Simulation summary

HSE06 on r²SCAN geometries gives an O atom (bonded to 2 In and 2 Zn; 3.10 Å from the defect) at an O vacancy holding one H (charge -1; as H on metal; the missing O was bonded to 3 In; nearest metals In at 1.8 Å, In at 2.0 Å, In at 3.0 Å, In at 3.5 Å and Zn at 3.5 Å) in a-InZnO (In:Zn = 2:1) (remark: such values missed their lab check; a learned potential made the glass; it may ionize in a larger cell; metals trap two of the electrons, and in HSE06 such forms are almost never as stable as charge +1; includes a lasting rearrangement of the glass) a quadrupole coupling C_Q of ¹⁷O of -2.45 MHz. r²SCAN predicts that an O atom (bonded to 4 In at 2.07 to 2.30 Å) (the lower in coupling of 2 such) in amorphous In2O3 (pristine structure from quench run 5) (remark: such values missed their lab check; a learned potential made the glass) has a quadrupole coupling C_Q of ¹⁷O of -3.07 MHz and a field-gradient asymmetry η of 0.69. r²SCAN predicts that an O atom (bonded to 3 Ga; 3.60 Å from the defect) at interstitial H (charge -1; as a hydroxyl; nearest metals In at 2.3 Å, Ga at 2.5 Å, Ga at 2.6 Å, Ga at 2.7 Å and Zn at 3.0 Å) in a-InGaZnO (In:Ga:Zn = 2:3:1) (remark: such values missed their lab check; a learned potential made the glass; metals trap two of the electrons, and in HSE06 such forms are almost never as stable as charge +1; includes a lasting rearrangement of the glass) has a quadrupole coupling C_Q of ¹⁷O of 4.56 MHz and a field-gradient asymmetry η of 0.57. HSE06 on r²SCAN geometries predicts that an O atom (bonded to 1 Ga and 2 Zn; 2.51 Å from the defect) at interstitial H (charge -1; as a hydroxyl; nearest metals Zn at 2.5 Å, Zn at 2.6 Å, Ga at 2.7 Å, Zn at 2.7 Å and Ga at 2.7 Å) in a-GaZnO (Ga:Zn = 1:2) (remark: such values missed their lab check; a learned potential made the glass; metals trap two of the electrons, and in HSE06 such forms are almost never as stable as charge +1; includes a lasting rearrangement of the glass) has a quadrupole coupling C_Q of ¹⁷O of 4.68 MHz. LAK on r²SCAN geometries predicts that an O atom (bonded to 2 In and 1 Ga; to 3 In without the defect; 3.26 Å from the defect) at interstitial H (charge +1; as a hydroxyl; nearest metals Ga at 2.7 Å, Ga at 2.7 Å, In at 2.8 Å, In at 2.8 Å and In at 3.0 Å) in amorphous In-Ga-Zn oxide (In:Ga:Zn = 4:1:1) (remark: such values missed their lab check; a learned potential made the glass; the sign means little, as η is near 1) has a quadrupole coupling C_Q of ¹⁷O of 2.67 MHz. LAK on r²SCAN geometries gives an O atom (bonded to 3 Ga; 3.69 Å from the defect) at interstitial H (charge -1; as a hydroxyl; nearest metals Ga at 2.5 Å, Ga at 2.5 Å, Ga at 2.6 Å, Ga at 2.6 Å and Ga at 3.0 Å) in a-InGaO (In:Ga = 1:5) (remark: such values missed their lab check; a learned potential made the glass; metals trap two of the electrons, and in HSE06 such forms are almost never as stable as charge +1) a quadrupole coupling C_Q of ¹⁷O of 5.66 MHz. LAK on r²SCAN geometries predicts that an O atom (bonded to 2 Ga and 2 Zn; 3.88 Å from the defect) at interstitial H (charge +1; as a hydroxyl; nearest metals Ga at 2.3 Å, Ga at 2.4 Å, Zn at 2.5 Å, Zn at 2.9 Å and Ga at 3.1 Å) in amorphous In-Ga-Zn oxide (In:Ga:Zn = 1:3:2) (remark: such values missed their lab check; a learned potential made the glass; includes a lasting rearrangement of the glass) has a quadrupole coupling C_Q of ¹⁷O of 2.95 MHz. LAK on r²SCAN geometries predicts that an O atom (bonded to 1 In, 1 Ga and 2 Zn; 3.80 Å from the defect) at interstitial H (charge -1; as a hydroxyl; nearest metals Zn at 2.3 Å, In at 2.4 Å, In at 2.5 Å, In at 3.0 Å and In at 3.2 Å) in a-InGaZnO (In:Ga:Zn = 3:1:1) (remark: such values missed their lab check; a learned potential made the glass; it may ionize in a larger cell; metals trap two of the electrons, and in HSE06 such forms are almost never as stable as charge +1) has a quadrupole coupling C_Q of ¹⁷O of -2.33 MHz. r²SCAN predicts that an O atom (bonded to 1 In and 2 Ga at 1.82 to 2.26 Å) in amorphous In-Ga-Zn oxide (In:Ga:Zn = 1:2:1) (defect-free, quenched sample 6) (remark: such values missed their lab check; a learned potential made the glass) has a quadrupole coupling C_Q of ¹⁷O of 5.34 MHz and a field-gradient asymmetry η of 0.63. HSE06 on r²SCAN geometries gives an O atom (bonded to 1 In, 1 Ga and 1 Zn; 2.46 Å from the defect) at interstitial H (charge +1; as a hydroxyl; nearest metals Zn at 2.4 Å, In at 2.7 Å, In at 2.7 Å, In at 2.8 Å and Zn at 2.9 Å) in amorphous In-Ga-Zn oxide (In:Ga:Zn = 2:1:2) (remark: such values missed their lab check; a learned potential made the glass) a quadrupole coupling C_Q of ¹⁷O of 4.70 MHz. HSE06 on r²SCAN geometries gives an O atom (bonded to 2 Ga and 1 Zn; 3.40 Å from the defect) at an O vacancy holding one H (charge -1; as H on metal; the missing O was bonded to 1 In and 2 Ga; nearest metals Ga at 1.7 Å, Ga at 1.8 Å, In at 2.4 Å, Zn at 2.8 Å and Zn at 3.2 Å) in amorphous InGaZnO4 (remark: such values missed their lab check; a learned potential made the glass; metals trap two of the electrons, and in HSE06 such forms are almost never as stable as charge +1) a quadrupole coupling C_Q of ¹⁷O of 4.50 MHz. HSE06 on r²SCAN geometries predicts that an O atom (bonded to 1 Ga and 2 Zn at 1.84 to 1.96 Å) in amorphous In-Ga-Zn oxide (In:Ga:Zn = 2:1:3) (defect-free, quenched sample 7) (remark: such values missed their lab check; a learned potential made the glass) has a quadrupole coupling C_Q of ¹⁷O of 4.61 MHz. r²SCAN predicts that an O atom (bonded to 2 Ga and 1 Zn; to 3 Ga and 1 Zn without the defect; 2.83 Å from the defect) at interstitial H (charge -1; as a hydroxyl; nearest metals Zn at 2.3 Å, Ga at 2.4 Å, Ga at 2.5 Å, Ga at 2.7 Å and Ga at 2.8 Å) in amorphous Ga-Zn oxide (Ga:Zn = 2:1) (remark: such values missed their lab check; a learned potential made the glass; metals trap two of the electrons; includes a lasting rearrangement of the glass) has a quadrupole coupling C_Q of ¹⁷O of 5.55 MHz and a field-gradient asymmetry η of 0.60. LAK on r²SCAN geometries predicts that an O atom (bonded to 1 In and 3 Zn; 3.08 Å from the defect) at interstitial H (charge -1; as H on metal; nearest metals Zn at 1.6 Å, In at 2.0 Å, In at 3.3 Å, In at 3.3 Å and Zn at 3.4 Å) in amorphous In-Ga-Zn oxide (In:Ga:Zn = 5:1:6) (remark: such values missed their lab check; a learned potential made the glass; usually not the lowest form at this charge; the sign means little, as η is near 1) has a quadrupole coupling C_Q of ¹⁷O of -2.42 MHz. r²SCAN gives an O atom (bonded to 3 Ga and 1 Zn at 1.85 to 2.18 Å) in a-GaZnO (Ga:Zn = 1:1) (pristine structure from quench run 5) (remark: such values missed their lab check; a learned potential made the glass) a quadrupole coupling C_Q of ¹⁷O of 3.16 MHz and a field-gradient asymmetry η of 0.37. r²SCAN gives an O atom (bonded to 3 Ga; 2.79 Å from the defect) at an O vacancy (charge +2; the missing O was bonded to 3 Ga; nearest metals Ga at 1.8 Å, Ga at 2.0 Å, Ga at 2.4 Å, Ga at 3.2 Å and Ga at 3.2 Å) in a-GaZnO (Ga:Zn = 5:1) (remark: such values missed their lab check; a learned potential made the glass) a quadrupole coupling C_Q of ¹⁷O of 6.49 MHz and a field-gradient asymmetry η of 0.12. LAK on r²SCAN geometries predicts that an O atom (bonded to 1 In, 1 Ga and 1 Zn; 2.73 Å from the defect) at an O vacancy with one H 2.2 Å away (charge -1; as H on metal; the missing O was bonded to 2 Ga and 1 Zn; the metals nearest to the vacant site are Ga at 1.6 Å, Zn at 1.7 Å, Ga at 2.7 Å, Zn at 3.1 Å and Zn at 3.2 Å) in amorphous In-Ga-Zn oxide (In:Ga:Zn = 1:1:2) (remark: such values missed their lab check; a learned potential made the glass; metals trap two of the electrons, and in HSE06 such forms are almost never as stable as charge +1; includes a lasting rearrangement of the glass) has a quadrupole coupling C_Q of ¹⁷O of 5.17 MHz. LAK on r²SCAN geometries predicts that an O atom (bonded to 3 In; 3.31 Å from the defect) at an O vacancy with one H 2.5 Å away (charge -1; as H on metal; the missing O was bonded to 3 In and 1 Zn; the metals nearest to the vacant site are In at 1.6 Å, In at 1.8 Å, Zn at 2.7 Å, In at 2.7 Å and In at 3.3 Å) in amorphous In-Ga-Zn oxide (In:Ga:Zn = 5:1:3) (remark: such values missed their lab check; a learned potential made the glass; metals trap two of the electrons, and in HSE06 such forms are almost never as stable as charge +1) has a quadrupole coupling C_Q of ¹⁷O of 4.06 MHz. LAK on r²SCAN geometries predicts that an O atom (bonded to 1 In and 2 Zn; 2.55 Å from the defect) at interstitial H (charge -1; as a hydroxyl; nearest metals Ga at 2.5 Å, In at 2.6 Å, Zn at 2.6 Å, Zn at 3.0 Å and In at 3.1 Å) in amorphous In-Ga-Zn oxide (In:Ga:Zn = 3:2:1) (remark: such values missed their lab check; a learned potential made the glass; it may ionize in a larger cell; metals trap two of the electrons, and in HSE06 such forms are almost never as stable as charge +1; includes a lasting rearrangement of the glass) has a quadrupole coupling C_Q of ¹⁷O of 5.88 MHz. r²SCAN gives an O atom (bonded to 1 In and 3 Zn; 3.09 Å from the defect) at two interstitial H from a split H2 (charge 0; as one H on metal and a hydroxyl; the metals nearest to either H are Zn at 1.6 Å, Zn at 1.7 Å, Zn at 2.5 Å, Zn at 2.5 Å and In at 2.7 Å) in a-InZnO (In:Zn = 1:3) (remark: such values missed their lab check; a learned potential made the glass; includes a lasting rearrangement of the glass) a quadrupole coupling C_Q of ¹⁷O of -2.13 MHz and a field-gradient asymmetry η of 0.41. LAK on r²SCAN geometries gives an O atom (bonded to 3 In and 1 Zn; 3.04 Å from the defect) at interstitial H (charge -1; as H on metal; nearest metals In at 1.7 Å, In at 1.8 Å, In at 2.7 Å, Zn at 3.4 Å and Zn at 3.6 Å) in a-InZnO (In:Zn = 5:1) (remark: such values missed their lab check; a learned potential made the glass; usually not the lowest form at this charge) a quadrupole coupling C_Q of ¹⁷O of -2.26 MHz. r²SCAN gives an O atom (bonded to 2 In and 2 Zn; 2.84 Å from the defect) at an O vacancy holding one H (charge -1; as H on metal; the missing O was bonded to 2 In and 2 Zn; nearest metals Zn at 1.9 Å, In at 2.1 Å, Zn at 2.4 Å, In at 2.5 Å and Zn at 2.9 Å) in a-InZnO (In:Zn = 1:2) (remark: such values missed their lab check; a learned potential made the glass; it may ionize in a larger cell; metals trap two of the electrons, and in HSE06 such forms are almost never as stable as charge +1; includes a lasting rearrangement of the glass) a quadrupole coupling C_Q of ¹⁷O of -2.09 MHz and a field-gradient asymmetry η of 0.39. HSE06 on r²SCAN geometries predicts that an O atom (bonded to 2 In and 1 Ga; 3.31 Å from the defect) at an O vacancy with one H 2.3 Å away (charge -1; as H on metal; the missing O was bonded to 3 In; the metals nearest to the vacant site are In at 1.5 Å, In at 1.9 Å, In at 2.3 Å, In at 3.1 Å and In at 3.5 Å) in amorphous In-Ga-Zn oxide (In:Ga:Zn = 10:1:1) (remark: such values missed their lab check; a learned potential made the glass; it may ionize in a larger cell; metals trap two of the electrons, and in HSE06 such forms are almost never as stable as charge +1; the sign means little, as η is near 1) has a quadrupole coupling C_Q of ¹⁷O of 3.88 MHz. HSE06 on r²SCAN geometries gives an O atom (bonded to 1 In and 3 Zn at 1.96 to 2.11 Å) in a-InZnO (In:Zn = 1:5) (pristine structure from quench run 3) (remark: such values missed their lab check; a learned potential made the glass) a quadrupole coupling C_Q of ¹⁷O of -2.80 MHz.